First-principles data

Crystal, Space group, Case, Method, Remark, Result
Zn2AlNS2, Cmc21, -, TASK, -, orientationally averaged effective hole mass (harmonic average) 0.659 mₑ
Au2Al2S3Te, "C2, No. 5", -, DFT-PBEsol, -, orientationally averaged effective hole mass (harmonic average) 0.414 mₑ
CdZn3S2Se2, "Cmm2, No. 35", -, DFT-PBEsol, -, orientationally averaged effective hole mass (harmonic average) 0.284 mₑ; polycrystalline shear modulus in the Voigt-Reuss-Hill approximation 26.32 GPa; polycrystalline Young's modulus (Hill) 69.87 GPa; Poisson's ratio from the Hill-averaged bulk and shear moduli 0.328; polycrystalline longitudinal sound velocity 4.539 km s⁻¹
wakefieldite (YVO4), -, "+2% biaxial strain in the (100) plane, other dimensions held", DFT-PBEsol, -, orientationally averaged effective hole mass (harmonic average) 4.311 mₑ; mean in-plane stress (negative in compression) 6.511 GPa
HfZrSnS6, "R-3, No. 148", -, rev-vdW-DF2, -, orientationally averaged effective hole mass (harmonic average) 0.646 mₑ
Cs2GeClBr5, "I4mm, No. 107", -, DFT-r2SCAN, doubtful, orientationally averaged effective hole mass (harmonic average) 1.292 mₑ
SnS2, "R-3m, No. 166", +0.5% biaxial strain in the (10-10) plane, vdW-DF, doubtful, orientationally averaged effective hole mass (harmonic average) 1.161 mₑ
CIn4Cl6O, R3m, at 1 GPa, rMS-RPBEl, doubtful, orientationally averaged effective hole mass (harmonic average) 1.133 mₑ